First-principles data

Formula; Symmetry; System; Theory; Remark; Electron work function [eV]; measured
hcp Ni; P63/mmc; (10-10) surface, 8.5 Å film; DFT-PBEsol; -; 5.12; Ni (Fm-3m): work function 5 eV (approximate value, photoelectric)
intermetallic VMoNi₄ (100) surface; C2/m; 6.3 Å thick film; DFT-PBE; -; 4.87; -
CoNiGeSi; P21/m; (001) surface, 5.8 Å film; DFT (r2SCAN); -; 4.51; -
intermetallic TiTaRe₂ (110) surface; Fm3̄m; 8.9 Å thick film; DFT (r2SCAN); -; 4.74; -
intermetallic TiMoNi₄ (110) surface; C2/m; 7.5 Å thick film; DFT (r2SCAN); -; 4.56; -
arsenic triselenide; -; neutral missing arsenic atom (6-fold site) in a sheet, supercell of 30 atoms; DFT (r2SCAN); doubtful; 5.29; -
zinc indium sulfide; -; isolated sheet; DFT-PBEsol; doubtful; 6.63; -
intermetallic Au₃CuIn₂ (110) surface; P4mm; 7.5 Å thick film; DFT-PBEsol; -; 4.57; -
rock salt cadmium selenide (001) surface; -; 11.5 Å thick film; DFT-PBE; -; 5.13; -
CrTe; Fm-3m; (001) surface, 14.3 Å film; BLYP; -; 3.86; -
ordered NiGe₀.₅Si₀.₅ (010) surface; Pmc2₁; 5.7 Å thick film; DFT-PBE; -; 4.33; -
intermetallic CoPd (001) surface; Fd3̄m; 3.8 Å thick film; DFT-PBE; -; 4.80; -